First-principles data

HfO4Pb [Cmmm] by HSE06 → computed band gap 2.47 eV
BrCl3I4Sr4 [P1] by HSE06 → computed band gap 5.18 eV
Li2PdSb [F-43m] by HSE06 → mean atomic volume 15.8 Å³/atom
AgAlO2 [P63/mmc], +0.75% biaxial strain in the (11-20) plane by r2SCAN → strain perpendicular to the (11-20) plane -0.360 %
CoGeNiSi3 [R3m], -0.8% [0001] uniaxial strain by PBEsol → lowest optical phonon frequency at Γ (imaginary shown as negative) 99.10 cm⁻¹
InGaSb2 [R3m] by r2SCAN+SOC → E_f -0.22 eV/atom
wurtzite GaP [P63mc], +3% biaxial strain in the (11-20) plane, other dimensions held by LDA → strain energy 23.58 meV atom⁻¹, mean in-plane stress σ∥ (positive = tensile) 5.906 GPa
TeOBr2I2 [C2/m], on the lattice of WOBr2I2 by rVV10 → lowest optical phonon frequency at Γ (imaginary shown as negative) -77.04 cm⁻¹